Q: What does ωB97X-D3(BJ) give for gaseous TiCl3(hfac)⁺ (doublet, cation of: trichloro(hexafluoroacetylacetonato)titanium)?
A: The net Hirshfeld charge on the Ti atom is 0.55 e, the lowest Cl Hirshfeld atomic charge is 0.02 e, the maximum Cl partial atomic charge (Hirshfeld) is 0.10 e, the q_Hirshfeld(hfac) is 0.23 e, the integrated spin density on the Ti atom (Hirshfeld partitioning) is 0.00 and the lowest Hirshfeld spin population on a single Cl atom is 0.00.